Si, substitutional N dopant complexed with the vacancy, lowest-energy configuration for each charge state; hybrid DFT (HSE06) (remark: the spin is unsure); defect level E(0/-1) − E_v, hydrostatic strain with ΔV/V₀ = -1.5%: 0.715 eV; defect level E(0/-1) − E_v, hydrostatic strain with ΔV/V₀ = +1.5%: 0.848 eV; (0/-1) transition level above the valence band maximum under +2% biaxial (001) in-plane strain, for the lowest-energy orientation: 0.653 eV; (0/-1) charge transition level above the VBM at +1% strain under uniaxial stress along [110], most favorable defect orientation: 0.765 eV
α-cristobalite SiO2(101) slab bearing 4.9 single silanols (≡Si-OH) per square nanometer of surface, band of the torsion of OH bonded to Hf (one mode per cell) at the reacting site after the step Hf-O-H* + SiH3(NiPr2) → Hf-O-SiH3* + HNiPr2 (earlier: HfCl4 binds at O-H and loses Cl as HCl, then H2O replaces the grafted group's Cl with OH, releasing HCl (three times)), simulation cell of 1.6 nm²; rev-vdW-DF2 (remark: such values missed their lab check in r2SCAN+rVV10; the product may have lower forms; less sure, as it couples to atoms that were held); ω_harm: 410 cm⁻¹
HCOOH adsorbed on TiN(111) with a full monolayer of NH at the next N lattice sites, associative (non-dissociative) adsorption at 1.08 nm⁻²; vdW-DF2 (remark: not checked against measurements; an idealized termination); adsorption energy (negative if bound): -0.38 eV
the gas-phase reaction GeH2Br2 → GeH2Br + Br; CCSD(T)//PBE0-D3(BJ); BDE_298: 335.4 kJ mol⁻¹
Ga3Ni5Sn2 in Cmcm, structure optimized with r2SCAN, axes chosen so that b > c > a; hybrid DFT (HSE06); ballistic-limit conductance per cross-sectional area, current crossing the (001) plane: 0.484 ×10¹⁵ S/m²; ballistic-limit conductance per cross-sectional area, current crossing the (100) plane: 0.721 ×10¹⁵ S/m²; ballistic-limit conductance per cross-sectional area, current crossing the (010) plane: 0.532 ×10¹⁵ S/m²; ballistic-limit conductance per cross-sectional area, current crossing the (110) plane: 0.724 ×10¹⁵ S/m²; ballistic-limit conductance per cross-sectional area, current crossing the (101) plane: 0.713 ×10¹⁵ S/m²; ballistic-limit conductance per cross-sectional area, current crossing the (011) plane: 0.526 ×10¹⁵ S/m²
the reaction Al(CH3)2ClI* → Al(CH3)2Cl* + I* on Al-terminated Al3Ti(110); optB88-vdW//rev-vdW-DF2 (remark: this method puts whole depositions too far uphill; an adsorbate has partly split); reaction energy at infinite separation of the adsorbed species: 0.09 eV
MFM capacitor at V = 0 (film: Pca21 ZrO2 (001), both electrodes: Ru (0001)), 8-cation-plane film, Ru (hcp) strained to match, abrupt contacts, single-domain state, P vs. cubic fluorite; LDA on r²SCAN+rVV10 geometries (remark: the same calculation in r2SCAN+rVV10 missed its lab check; the electrode is strained by up to 5.5%; includes any change in the interface's bonding); n-type Schottky barrier for P away from the electrode relative to P toward it: -0.16 eV
carbon-depositing step CCC* → C2* + C* on the (10-11) face of ruthenium; harmonic transition-state theory on r²SCAN+rVV10//rev-vdW-DF2 (remark: the same calculation in rev-vdW-DF2 missed its lab check on barriers); log10(k_f/s⁻¹) at 200 °C: 4.6; log10(k_f/s⁻¹) at 300 °C: 6.1; log10(k_f/s⁻¹) at 400 °C: 7.2; log10 of the reverse rate coefficient in s⁻¹ per surface site at 300 °C, for unit coverages of the reacting species: -1.5
In-Zn-O in the amorphous phase (In:Zn at. ratio 2:1), Zn atom (bonded to 4 O; 3.42 Å from the defect) at an O vacancy holding one H (charge +1; as H on metal; the missing O was bonded to 2 In and 2 Zn; nearest metals In at 2.1 Å, Zn at 2.2 Å, Zn at 2.6 Å, In at 2.6 Å and Zn at 3.3 Å); DFT (r2SCAN) (remark: not checked against measurements; a learned potential made the glass; without the cell's charged background, about 0.2 eV higher per unit of positive charge; with the core hole its sign may differ); initial-state Zn 1s core-level binding energy shift relative to the Zn average in the defect-free film: -0.14 eV; initial-state Zn 1s core-level shift (CLS) from the same atom's binding energy in the pristine structure: -0.05 eV
wurtzite AlN in P63mc, C on Al's site, charge -1, C relaxed off the site, no free-carrier scattering, 1e20 defects/cm³; PBEsol (partly with r²SCAN force constants) + T-matrix and Boltzmann transport (remark: the same calculation in r2SCAN missed its lab check on dopants that give free carriers); average mass-only phonon-defect scattering rate at 2 THz: 0.039 ns⁻¹; average mass-only phonon-defect scattering rate at 3 THz: 0.19 ns⁻¹; average mass-only phonon-defect scattering rate at 4 THz: 0.60 ns⁻¹; average mass-only phonon-defect scattering rate at 6 THz: 3.3 ns⁻¹; average mass-only phonon-defect scattering rate at 8 THz: 19 ns⁻¹; average mass-only phonon-defect scattering rate at 12 THz: 62 ns⁻¹
gaseous TaCl3(OH)2; PBE0-D3(BJ); shortest Ta-Cl bond in the coordination sphere of the central atom: 2.282 Å; maximum Ta-Cl distance between the central atom and its ligands: 2.375 Å; interatomic distance between the central tantalum atom and the oxygen atom of the ligand: 1.871 Å; intrinsic atomic orbital charge on the central Ta: 1.61 e; QTAIM atomic charge q(Ta) at the central atom: 2.83 e
beta-N4Si3, substitutional C impurity at the N site complexed with a substitutional C impurity at the Si site, charge +2, spin 1/2, on the N site with 3 Si at a mean 1.73 Å, about Cs symmetry, nucleus: N with 3 Si at 1.73 to 1.76 Å, 3.04 Å from the atom with the most spin, mean of 2 alike; r²SCAN on HSE06 geometries (remark: in a test radical the isotropic part was over 25% off the all-electron value); isotropic hyperfine parameter A_iso of ¹⁴N: 3.46 MHz; axial part b of the ¹⁴N hyperfine interaction (A∥ = a_iso + 2b): 1.26 MHz
adsorbate-free Co (0001) facet, O atom (in Cl3MoO; bonded to Mo, and to 3 Co of the surface) of the adsorbed product of the step MoOCl4 → MoOCl3* + Cl*, at a coverage of 1.19/nm²; r²SCAN on r²SCAN+rVV10 geometries (remark: the product may have lower forms); Bader effective charge of oxygen in the ground state: -1.05 e; Bader charge on core-ionised O, counting the hole's positive charge: -0.74 e; adsorbate Bader electron gain in the core-hole state (overstates charge transfer): 0.79
bare (110) face of tungsten, reaction [CH2O]* + HfCp(NMe2)3 → NMe2* + [CH2O]Hf(C5H5)(NMe2)2* (HfCp(NMe2)3 = (cyclopentadienyl)tris(dimethylamido)hafnium) at a full inhibitor layer of trimethoxy(propyl)silane (bound by Si(nPr)(OMe)3 → SiC5H13O2* + CH2O* + ½ H2; 2.0 per nm²), supercell area of 1.48 nm²; optB88-vdW//r²SCAN+rVV10 (remark: not checked against measurements; from a constrained structure, not a true saddle); transition-state level, with the zero of energy at the separated reactants: 1.93 eV; reaction barrier from the adsorbed state: 3.09 eV
ordered AlSb0.5As0.5 in P-4m2, Mg at an interstitial site, ordered compound, μ_i set to the pure elements; hybrid DFT (HSE06) (remark: a lower state may be missing; not checked against measurements); formation energy with the Fermi level at midgap: 0.88 eV; ground-state defect charge for E_F − E_V = E_g/2: 2 e; formation energy E_f of the defect with charge +2 for a Fermi level at the top of the valence band: -0.49 eV; formation energy E_f of the defect with charge +1 for a Fermi level at the top of the valence band: 0.63 eV; formation energy E_f of the defect with charge 0 for a Fermi level at the top of the valence band: 1.95 eV
free-standing ZrO2 slab (parent phase: monoclinic P21/c, orientation: (011), cation layers: 10), bare surfaces; LDA on r²SCAN+rVV10 geometries (remark: not checked against measurements); surface formation energy (mean of both faces): 1.7 J/m^2; excess energy over the monoclinic bulk crystal (space group P21/c): 400.5 meV per cation; magnitude of the vacuum potential step across the slab: 0.00 eV
gaseous ZnMe(Me-amd), name: (N,N'-dimethylacetamidinato)(methyl)zinc; ωB97M-V//ωB97X-D3(BJ); energy of the relaxed cation relative to the cation at the neutral geometry: -0.17 eV
interstitial O in amorphous In-Ga-Zn oxide (In:Ga:Zn = 4:1:1), at a site where it rests at charge 0 as a peroxide ion, with O bonded to In at 2.12 Å, In at 2.29 Å, and O bonded to Ga at 2.07 Å, In at 2.17 Å, In at 2.49 Å, Fermi level at the conduction band minimum, against ½O2; HSE06 (relaxed in HSE06) (remark: a learned potential made the glass; not checked against measurements, and a related check on crystals missed; one site in one model; includes a lasting rearrangement of the glass); E_f (q = -2): -0.97 eV
aqueous cleavage of the Ge-N bond of Ge(OH)3-NHGeH3 (a cluster model of germanium oxynitride) by HCl, reactants plus 3 explicit H2O, preformed etchant complex conc. 1 M, associative mechanism; PBE0-D3(BJ)/SMD//B3LYP-D4 (remark: this method missed its lab check); ΔG of the reactant complex vs. separated reactants (25 °C): -32.2 kJ mol⁻¹; ΔG of TS1 for Ge-Cl bond formation at 25 °C with respect to the separate reactants: -18.0 kJ mol⁻¹; free energy ΔG of the reaction intermediate referenced to infinitely separated reactants (adduct, 25 °C): -27.5 kJ mol⁻¹; Gibbs free energy of TS2 (Ge–N bond cleavage) relative to the separated reactants at 25 °C: 10.3 kJ mol⁻¹; ΔG of the product complex vs. separated reactants (25 °C): -33.4 kJ mol⁻¹
decomposition of adsorbed Ir(C2H4)Cl2 to adsorbed IrCl2 and adsorbed C2H4 on the Ir(111) surface; harmonic transition-state theory on RPBE//rev-vdW-DF2 (remark: a bond is so stretched that an adsorbate may be little more than its pieces); log10 of the reverse rate coefficient in s⁻¹ per surface site at 300 °C, for unit coverages of the reacting species: 5.9
N substituting for O in a Ti3AlC(001)/monoclinic HfO2(001)/Ti3AlC(001) stack, interface #1, 4.6 Å from the electrode's outermost atomic layer, in the monoclinic phase of HfO2, CN = 3 (Hf), 7.5×10¹³/cm²; hybrid DFT (HSE06) (remark: one site in one model; run without spin); defect charge state q at the Fermi level of the electrode: -1 e; number of electrons the electrode gains from the defect, from Bader analysis: -0.24; shortest bond distance from the N atom, to a neighboring Hf: 2.07 Å; QTAIM atomic charge of N: -1.80 e
single interstitial Al atom in a-MoN, optimized from starting points in the largest free-volume pockets, avg. over sites; DFT (r2SCAN) (remark: this method missed its lab check; a learned potential made the glass; other atoms move most in some hops; single hops understate the barrier to diffusion); lowest single-hop migration barrier: 1.59 eV; saddle-point energy of the lowest-barrier hop relative to bulk Al: 0.42 eV
amorphous In-Ga-Zn oxide (In:Ga:Zn = 2:1:1), H atom (neighbours In at 1.83 Å (which has 4 O), In at 2.09 Å (5 O); nearest O at 2.90 and 2.97 Å) at an O vacancy holding one H (charge +1; as H on metal; the missing O was bonded to 2 In and 1 Ga; nearest metals In at 2.1 Å, In at 2.1 Å, Ga at 2.8 Å, Zn at 3.7 Å and Ga at 3.9 Å); HSE06 on r²SCAN geometries (remark: such values missed their lab check, which had only other elements; a learned potential made the glass; includes a lasting rearrangement of the glass); ²H C_Q: 0.055 MHz; EFG tensor asymmetry: 0.21
low-density a-InGaZnO4 (ρ = 4.75 g/cm³), O atom (bonded to 1 In, 1 Ga and 2 Zn at 1.93 to 2.16 Å), pristine structure from quench run 5; LAK on r²SCAN geometries (remark: such values missed their lab check; a learned potential made the glass); ¹⁷O quadrupolar coupling constant C_Q: -2.63 MHz
SiTi in Pnma, free-standing 0.73 nm thick (010) film, 4 monolayers, 300 K, transport along [100]; DFT (r2SCAN) (remark: not checked against measurements); ballistic conductance per unit width: 2.21 G₀/nm; ballistic electrical conductance divided by cross-section area: 0.236 ×10¹⁵ S/m²; ballistic conductance per unit area relative to bulk: 0.987; σ/σ_bulk (same constant τ): 0.605
pair of neutral Ga and Hg atoms in vacuum, different orbitals for different spins, lowest state found; scalar-relativistic LDA (remark: unlike r2SCAN's); 2M_S at R = 0.35 Å: 1; 2M_S at R = 1.2 Å: 1
gas-phase reaction Li(Me-amd) → Li + Me-amd, Me-amd: N,N'-dimethylacetamidinato; ωB97M-V//PBE0-D3(BJ) in PySCF (remark: not checked against measurements); BDE_298: 372.4 kJ mol⁻¹
the reaction IrF2* → IrF* + F* on Al/Ir-terminated IrAl(110); RPBE//rev-vdW-DF2 (remark: this method puts whole depositions too far uphill); reaction energy at infinite separation of the adsorbed species: -0.63 eV
Ge in Fd-3m, ordered alloy with Si on 1 of 8 Ge sites, neutral Ge7Si supercell, space group P-43m, (111)[11-2] shear, all other stress components relaxed; DFT (r2SCAN); change in volume when sheared to 21% strain: -0.7 %; change in volume when sheared to 24.5% strain: -1.2 %; change in volume when sheared to 28% strain: -1.9 %; change in volume when sheared to 29.8% strain: -2.1 %; change in volume when sheared to 31.5% strain: -2.3 %; change in volume when sheared to 33.2% strain: -2.6 %
Al(CH3)3 adsorbate on Mo(111); RPBE//rev-vdW-DF2 (remark: the same calculation in rev-vdW-DF2 missed its lab check; some starts fell apart, so it may be short-lived); adsorption energy E_ads (negative = bound): -1.87 eV; formation energy (reference species: Al(s), CH4(g), H2(g)): 0.24 eV
an isolated pair of neutral O and Mg atoms, lowest electronic state found, classical scattering by the repulsive part of the potential, by centre-of-mass energy; scalar-relativistic CCSD(T) (remark: not checked against measurements; less sure, as one determinant describes the pair poorly); momentum transfer cross-section σ_mt at a collision energy of 100 eV: 1.86 Å²; momentum transfer cross-section σ_mt at a collision energy of 300 eV: 0.927 Å²; momentum transfer cross-section σ_mt at a collision energy of 1000 eV: 0.402 Å²; momentum transfer cross-section σ_mt at a collision energy of 3000 eV: 0.152 Å²
SiCl adsorbed on Rh(111), A = 1.01 nm²; r²SCAN+rVV10//rev-vdW-DF2 (remark: the slab's lower magnetic state isn't used); E_f/adsorbate (mean) at 1.0 per nm², gas references SiH4, HCl and H2: -3.07 eV; E_f/adsorbate (mean) at 3.0 per nm², gas references SiH4, HCl and H2: -3.12 eV; E_f/adsorbate (mean) at 4.0 per nm², gas references SiH4, HCl and H2: -3.12 eV; E_f/adsorbate (mean) at 5.0 per nm², gas references SiH4, HCl and H2: -3.11 eV; E_f/adsorbate (mean) at 6.0 per nm², gas references SiH4, HCl and H2: -3.11 eV; E_f/adsorbate (mean) at 7.0 per nm², gas references SiH4, HCl and H2: -3.09 eV